First-principles data

At the RPBE on r2SCAN geometries level, an added Mg atom in a-Ta4N5 (largest interstitial voids as initial sites, relaxed, arithmetic mean over sites) (remark: the same calculation in r2SCAN missed its lab check; a learned potential made the glass; the glass settled further at some sites; an estimate, as the glass settled further at some sites; other atoms move most in some hops; single hops understate the barrier to diffusion) shows an E_sol at the saddle point of the easiest hop, referenced to bulk Mg of 1.22 eV.
At the ωB97M-V/SMD//B3LYP-D4 level, In–As bond cleavage in InCl2(H2O)-AsH2 (a cluster model of InAs) by OH⁻ in aqueous solution (hydrolysis in 1 M etchant with 3 extra explicit solvent waters) (remark: this method missed its lab check; in ωB97M-V/SMD it lies below a neighboring minimum, so is no barrier from that side; includes the metal's uptake of water; the metal may hold too few waters) shows a G_rel(TS2) at 25 °C (In–As bond rupture, isolated reactants = 0) of 4.5 kJ/mol.
According to PBEsol + Kubo-Greenwood, randomly placed Ru atoms on Cu sites in Cu (Fm-3m) (5.8 per 100 lattice sites, atoms at rest, averaged over directions) has a residual resistivity ρ_0 of 57.2 uOhm cm and a residual resistivity per unit defect concentration of 9.9 μΩ cm per % of sites.
At the rev-vdW-DF2 level, the surface reaction CH3C(O)O* + O* ⟶ CH2C(O)O* + OH* on the Rh(100) slab (remark: this method missed its lab check) shows a transition-state energy relative to the separately adsorbed reactants of 0.98 eV.
At the HSE06 on r2SCAN geometries level, an In atom (bonded to 4 O; 3.29 Å from the defect) at an O vacancy holding one H (charge +1; as H on metal; the missing O was bonded to 1 In, 2 Ga and 1 Zn; nearest metals Ga at 1.9 Å, In at 2.4 Å, Zn at 2.5 Å, Ga at 2.6 Å and Ga at 3.5 Å) in amorphous In-Ga-Zn oxide (In:Ga:Zn = 3:2:1) (remark: such values missed their lab check, which had only other elements; a learned potential made the glass) shows a nuclear quadrupole interaction constant C_Q(¹¹⁵In) of 303 MHz.
At the LAK on r2SCAN geometries level, an O atom (bonded to 4 Zn; 2.79 Å from the defect) at an O vacancy holding two H (charge 0; as two H on metals; the missing O was bonded to 2 In and 2 Zn; nearest metals Zn at 1.9 Å, In at 2.2 Å, In at 2.5 Å, Zn at 2.7 Å and Zn at 3.6 Å) in a-In-Zn-O (cation ratio In:Zn = 1:5) (remark: such values missed their lab check; a learned potential made the glass) shows a ¹⁷O quadrupole coupling constant (C_Q) of 3.50 MHz.
According to r2SCAN, a copper-on-carbon substitution in β-silicon carbide (charge state +2, 1 unpaired electron) (remark: rough, as its electronic state depends on the k-points) has an on-site IFC of Cu (softest axis) of 9.1 eV/Å², a middle eigenvalue of the on-site force-constant matrix of Cu of 11.2 eV/Å² and an on-site force constant of Cu along the stiffest direction of 18.5 eV/Å².
According to r2SCAN-D4//ωB97X-D3(BJ), the gas-phase oxidative addition NbCp(CO)3 + SiH2Cl2 → NbH(SiHCl2)Cp(CO)3 (remark: the same calculation in ωB97M-V missed its lab check on activation energies) has a TS enthalpy at 298 K relative to separated reactants (singlet pathway, step 2 of 2) of -99.1 kJ/mol.
At the binary-encounter-Bethe (BEB) theory on Hartree-Fock orbitals with an ωB97M-V threshold level, gaseous YHEt2 (name: diethylhydridoyttrium) (remark: not checked against measurements) shows a k_iz (Maxwellian, T_e = 2 eV) of 8.9e-16 m³/s, a k_iz (Maxwellian, T_e = 3 eV) of 5.6e-15 m³/s and a k_iz (Maxwellian, T_e = 5 eV) of 2.9e-14 m³/s.
At the DD-PBE0 on HSE06 geometries level, a vanadium-on-germanium substitution in rutile germanium oxide (charge -1, spin 1, about D2h symmetry, nucleus: Ge with 6 O at 1.85 to 1.93 Å, 3.42 Å from the atom with the most spin, mean of 4 alike) (remark: the isotropic part lacks core polarization) shows an isotropic ⁷³Ge hyperfine constant of -3.14 MHz and a uniaxial part (A∥ − A_iso)/2 of the Ge-73 hyperfine tensor of -0.12 MHz.
According to r2SCAN, nitrogen at an interstitial site in Ni2Al3 (P-3m1, #164) (other low-energy N site, coordination shell 4 Al + 1 Ni, distance to nearest ideal Ni position 1.58 Å) has a smallest ħω of the three localized N modes in a rigid host lattice of 62 meV, a second-lowest of the three local vibrational mode energies of N (host atoms fixed) of 63 meV and a highest of the three localised-mode energies of nitrogen (frozen host) of 76 meV.
At the LDA on PBEsol geometries level, Mo randomly substituted for Ni in NiSi (nickel monosilicide) (Pnma, #62) (Ni-site fraction 6%, overall site fraction 3.1/100) (remark: a cell changed shape, which a film might not allow) shows a g(E_F), electronic density of states per atom at the Fermi level of 0.30 states/(eV atom).